Computed values

With r2SCAN, we obtain for C4 Hf1 Nb5 (space group C2/m, no. 12) a net moment of 0.00 μB per atom.
Calculations on Rb6AlSb3 (space group P21/m) with r²SCAN+rVV10 yield a net moment of 0.00 μB per atom.